First-principles data

We ran B3LYP-D4/C-PCM on the second transition state in the aqueous cleavage of the Ge-Ge bond of GeH2(OH)-GeH3 (a cluster model of germanium) by HF2⁻ (3 further explicit waters, etchant at 1 mol/L, direct path with no adduct; at this point: H transfer) and found that its length of the Ge–Ge bond to the leaving group is 3.977 Å and its imaginary frequency magnitude is 964 cm^-1.
We ran B3LYP-D4/C-PCM on the third transition state in the aqueous cleavage of the Ge-Ge bond of Ge(GeH3)(OH)2-GeH3 (a cluster model of germanium) by NH2O⁻ (3 further explicit waters, etchant at 1 mol/L, associative path; at this point: H transfer) and found that its length of the Ge–Ge bond to the leaving group is 4.114 Å and its imaginary frequency magnitude is 1384 cm^-1.
We ran B3LYP-D4/C-PCM on the transition state in the aqueous oxidation of the Ge-Ge bond of Ge(GeH3)2(OH)-GeH3 (a cluster model of germanium) by H2O2 (3 further explicit waters, etchant at 1 mol/L, one-step oxidation; at this point: 2 Ge-O bonds form, Ge-Ge breaks, O-O breaks and 2 H transfers) and found that its length of the Ge–Ge bond to the leaving group is 2.632 Å, its imaginary frequency magnitude is 549 cm^-1, its r(Ge–O, forming) is 2.347 Å and its bond angle between the attacking and departing groups is 57 degrees.
We ran B3LYP-D4/C-PCM on the first transition state in the aqueous cleavage of the Ge-Ge bond of GeH(SiH3)2-GeH3 (a cluster model of SiGe) by F⁻ (3 further explicit waters, etchant at 1 mol/L, direct path with no adduct; at this point: Ge-F forms, Ge-O forms and Ge-Ge breaks) and found that its length of the Ge–Ge bond to the leaving group is 3.874 Å and its imaginary frequency magnitude is 34 cm^-1.
When the second transition state in the aqueous cleavage of the Ge-Ge bond of Ge(GeH3)(OH)2-GeH3 (a cluster model of germanium) by water (helped by H3PO4) (3 further explicit waters, etchant at 1 mol/L, direct path with no adduct; at this point: 2 H transfers) is calculated with B3LYP-D4/C-PCM, the length of the Ge–Ge bond to the leaving group is 5.905 Å and the imaginary frequency magnitude is 666 cm^-1.
When the second intermediate in the aqueous cleavage of the Ge-Ge bond of GeH2(OH)-GeH3 (a cluster model of germanium) by F⁻ (3 further explicit waters, etchant at 1 mol/L, associative path; at this point: with the bond broken and a new group on the center) is calculated with B3LYP-D4/C-PCM, the length of the Ge–Ge bond to the leaving group is 4.235 Å, the new Ge–F bond length is 1.813 Å and the angle between the newly bound group and the leaving group at the reaction center is 90 degrees.
We ran B3LYP-D4/C-PCM on the second transition state in the aqueous cleavage of the Ge-Ge bond of Ge(GeH3)(OH)2-GeH3 (a cluster model of germanium) by HF (3 further explicit waters, etchant at 1 mol/L, associative path; at this point: Ge-Ge breaks) and found that its length of the Ge–Ge bond to the leaving group is 3.616 Å and its imaginary frequency magnitude is 39 cm^-1.
We ran B3LYP-D4/C-PCM on the transition state in the aqueous oxidation of the Ge-Ge bond of GeH(GeH3)(SiH3)-GeH3 (a cluster model of SiGe) by H2O2 (3 further explicit waters, etchant at 1 mol/L, one-step oxidation; at this point: 2 Ge-O bonds form, Ge-Ge breaks, O-O breaks and H transfer) and found that its length of the Ge–Ge bond to the leaving group is 2.627 Å, its imaginary frequency magnitude is 558 cm^-1, its r(Ge–O, forming) is 2.531 Å and its bond angle between the attacking and departing groups is 52 degrees.
We ran B3LYP-D4/C-PCM on the first intermediate in the aqueous cleavage of the Ge-Ge bond of Ge(GeH3)(OH)2-GeH3 (a cluster model of germanium) by HF (3 further explicit waters, etchant at 1 mol/L, associative path; at this point: adduct) and found that its length of the Ge–Ge bond to the leaving group is 2.442 Å, its new Ge–F bond length is 2.030 Å and its angle between the newly bound group and the leaving group at the reaction center is 87 degrees.
When the transition state in the aqueous oxidation of the Ge-Ge bond of GeH3-GeH3 (a cluster model of germanium) by H2O2 (3 further explicit waters, etchant at 1 mol/L, one-step oxidation; at this point: 2 Ge-O bonds form, Ge-Ge breaks, O-O breaks and 4 H transfers) is calculated with B3LYP-D4/C-PCM, the length of the Ge–Ge bond to the leaving group is 2.642 Å, the imaginary frequency magnitude is 561 cm^-1, the r(Ge–O, forming) is 2.332 Å and the bond angle between the attacking and departing groups is 55 degrees.